Simulation summary

According to OFR2, Mo6PtGa in Pm-3 has a formation energy of -0.15 eV atom⁻¹.
According to r²SCAN+D3(BJ), ZrSeS in #10 has a formation energy of -1.73 eV atom⁻¹.
According to r²SCAN+D3(BJ), ZnSiS3 in R-3 has a formation energy of -0.73 eV atom⁻¹.
At the GGA-PBEsol level, AgBSe2 in #15 shows a formation energy of -0.02 eV atom⁻¹.
According to r²SCAN, CaBe2PAs in #107 has a formation energy of -0.72 eV atom⁻¹.
According to GGA-PBEsol, Ca2TiPbO6 in Fm-3m has a formation energy of -2.33 eV atom⁻¹.
According to PET-OMat-S (machine-learned potential), La2CuGaAl6 in P4mm has a formation energy of -0.47 eV atom⁻¹.
According to HSE, intermetallic RuIn2 in #123 has a formation energy of -0.20 eV atom⁻¹.
At the DFT-LDA level, Ru2O3 in R-3c shows a formation energy of -1.10 eV atom⁻¹.
At the GGA-PBEsol level, Pd3Bi in Pmmn shows a formation energy of -0.25 eV atom⁻¹.
At the rev-vdW-DF2 level, the copper tin telluride Cu2SnTe3 in #44 shows a formation energy of -0.06 eV atom⁻¹. When Cu2SnTe3 (phase not stated) is measured, the formation enthalpy is -118.7 kJ/mol (298 K, EMF).
According to GGA-PBEsol, the nickel tin antimonide NiSnSb in #31 has a formation energy of -0.22 eV atom⁻¹.
At the MACE-MPA-0+D3(BJ) (machine-learned potential) level, the magnesium tin oxide MgSnO3 in #74 shows a formation energy of -2.24 eV atom⁻¹.
According to SevenNet-0 (machine-learned potential), Zr2CO in R-3m has a formation energy of -1.77 eV atom⁻¹.
At the PET-MAD-S 1.6 (machine-learned potential) level, the francium scandium indium iodide Fr2ScInI6 in #225 shows a formation energy of -1.54 eV atom⁻¹.
At the PET-OMAD-S (machine-learned potential) level, the beryllium cadmium zinc telluride Be3CdZn3Te7 in #160 shows a formation energy of -0.33 eV atom⁻¹.
According to r²SCAN+SOC, intermetallic CuAg in #59 has a formation energy of 0.14 eV atom⁻¹.
At the PBEsol+D3 level, SrAg2Zn2 in I4/mmm (remark: doubtful: it includes the strain energy of another functional's geometry) shows a formation energy of -0.21 eV atom⁻¹.
According to r²SCAN, the lanthanum gold silicide LaAu2Si2 in #139 has a formation energy of -0.59 eV atom⁻¹.
At the PET-OMAD-S (machine-learned potential) level, AlB4N5 in #119 shows a formation energy of -1.21 eV atom⁻¹.
At the r²SCAN level, the ytterbium nickel silicide YbNi2Si2 in #139 shows a formation energy of -0.77 eV atom⁻¹.
At the rVV10 level, HfPt2S3Se3 in P3m1 shows a formation energy of -0.70 eV atom⁻¹.
At the SOGGA11 level, ordered AuAlS0.5Se1.5 in #5 (remark: doubtful: it relaxed to a cell whose proportions differ from the given one's by over 8%) shows a formation energy of -0.54 eV atom⁻¹.
According to optB88-vdW, AgInSn2 in Pmm2 (remark: doubtful: it includes the strain energy of another functional's geometry) has a formation energy of 0.06 eV atom⁻¹.
According to DFT-LDA, intermetallic Y3Ir2Au in #123 has a formation energy of -0.85 eV atom⁻¹.
At the HSE level, the aluminum indium arsenide AlIn5As6 in #162 shows a formation energy of -0.06 eV atom⁻¹.
At the GGA-PBEsol level, the hafnium tungsten silicide HfWSi in #62 shows a formation energy of -0.67 eV atom⁻¹.
At the rev-vdW-DF2 level, intermetallic Ba2CuAl in #160 shows a formation energy of -0.15 eV atom⁻¹.
According to N12, the hafnium copper germanide Hf2CuGe in #123 has a formation energy of -0.37 eV atom⁻¹.
At the HSE level, intermetallic NbRu3 in #194 shows a formation energy of -0.20 eV atom⁻¹.
According to vdW-DF-cx, the potassium lithium cadmium oxide KLiCdO2 in #156 has a formation energy of -1.51 eV atom⁻¹.
At the DFT-LDA level, HfTiTa4 in F-43m (remark: doubtful: it includes the strain energy of another functional's geometry) shows a formation energy of 0.22 eV atom⁻¹.